Calculated properties

free-standing (101) slab of polar orthorhombic (Pca21) Hf0.5Zr0.5O2 with 8 cation layers, c-axis polarization, plane-by-plane Hf/Zr alternation, top and bottom each with 3 NH in place of O per 37 Å² cell | one-shot HSE06 on r2SCAN+rVV10 orbitals and geometries (remark: not checked against measurements; it may have no barrier to the lower form; sensitive to the arrangement of H; only metastable; the k-mesh can miss a band edge) | ionisation energy (polarization's positive face) 3.77 eV | ionisation energy (polarization's negative face) 5.60 eV | electron affinity (polarization's positive face) 0.85 eV | electron affinity (polarization's negative face) 2.69 eV | computed band gap (counting any surface states) 2.91 eV
unsupported 2-cation-layer HfO2 (111) slab cleaved from the monoclinic P21/c phase, F substituted for O at 2 F per O, 4 O replaced per 49 Å² on each face | HSE06 on r2SCAN+rVV10 geometries (remark: not checked against measurements; it may have no barrier to the lower form; only metastable; the k-mesh can miss a band edge) | ionisation energy (mean of both faces) 11.30 eV | electron affinity (mean of both faces) 4.55 eV | computed band gap (counting any surface states) 6.75 eV
freestanding (010)-oriented antipolar Pbca ZrO2 thin film with a thickness of 6 cation layers, indexing cell: 10.1 × 5.3 × 5.1 Å, in-plane lattice: relaxed, reference area: as cut, surfaces: bare | one-shot HSE06 on r2SCAN+rVV10 orbitals and geometries (remark: this method missed its lab check; the k-mesh can miss a band edge) | ionisation energy (from the bulk band edge, mean of both faces) 9.70 eV
free-standing (110) film of 8 cation layers cut from zinc blende (F-43m) GaN, Miller indices referred to a 4.5 × 4.5 × 4.5 Å cell, clean surface | one-shot HSE06 on r2SCAN+rVV10 orbitals and geometries (remark: this method missed its lab check; the k-mesh can miss a band edge) | ionisation energy (from the bulk band edge, mean of both faces) 6.71 eV
a free-standing (010) film of 9 cation layers cut from θ (C2/m) Al2O3, indexed on a 11.8 × 2.9 × 5.6 Å cell, bare | r2SCAN+rVV10 (remark: the same calculation in HSE06 missed its lab check; the k-mesh can miss a band edge) | ionisation energy (from the bulk band edge, mean of both faces) 7.57 eV
isolated ZnO(0001) slab of 6 cation planes built from the P6_3mc wurtzite phase, 2×2 surface unit cell, area 36 Å², 2 Cl⁻ added to the positively charged face and an equal number of H⁺ to the negatively charged face | r2SCAN+rVV10 (remark: the same calculation in HSE06 missed its lab check; sensitive to the arrangement of H; the k-mesh can miss a band edge) | ionisation energy (from the bulk band edge, polarization's positive face) 7.28 eV | ionisation energy (from the bulk band edge, polarization's negative face) 4.85 eV